Simulation summary

With r²SCAN, we obtain for the (100) surface of In₃(PO₄)₂ [I-43d, no. 220] (top layer 0.5 In (out of 3 In), then a half-occupied layer of O, P, 2 O, 2.5 In (out of 3 In) and 2 O) a surface energy γ of 0.83 J m⁻².

With r²SCAN, we obtain for the (130) surface of BaTiSeS2 [C2221] (ending in Se (out of SeS) over S (out of SeS) and Ba2Ti2S2) a surface energy γ of 0.44 J m⁻².

Calculations on the (010) surface of RbHgSbSe₃ [P2₁/c, no. 14] (top layer Rb (out of RbSe), then a half-occupied layer of Hg, Se (out of RbSe) and 2 Se) with r2SCAN+rVV10 yield a surface energy γ of 0.51 J m⁻².

Calculations on the (100) surface of Sc₄GeTe₃ [I4/mmm, no. 139] (top layer Sc₄GeTe₃, then Sc₄GeTe₃) with r²SCAN yield a surface energy γ of 0.45 J m⁻².

With r²SCAN, we obtain for the (011) surface of Co₃Ga₂Ge₂ [Immm, no. 71] (top layer Ga, then Co) a surface energy γ of 1.31 J m⁻².

Calculations on the (110) surface of Sr₃Ga₂As₄ [C2/c, no. 15] (top layer As, then Ga) with r2SCAN+rVV10 yield a surface energy γ of 0.76 J m⁻².

Calculations on the (120) surface of AgTeO₂(NO₃) [Pbcn, no. 60] (top layer a half-occupied layer of Ag₂O₄, then O, O, Te, O, N, N, O, Te, O, O, Ag₂O₄ and O) with r²SCAN yield a surface energy γ of 0.24 J m⁻².

Calculations on the (100) surface of BiSb₃S₆ [P2₁/m, no. 11] (top layer Sb, then 2 S, Sb and S) with r2SCAN+rVV10 yield a surface energy γ of 0.30 J m⁻².